DFT results

When Sn₂Ge₅C [Pm, No. 6] is calculated with HSE, the density of states within about 0.4 eV of the Fermi level is 0.089 states/eV per atom.
We ran r²SCAN on V₅CrC₄ [Cm, No. 8] and found that its density of states within about 0.4 eV of the Fermi level is 0.555 states/eV per atom and its energy of mixing from Cr3C2 and V3C2 in the Cmcm structure is 4.002 meV/atom.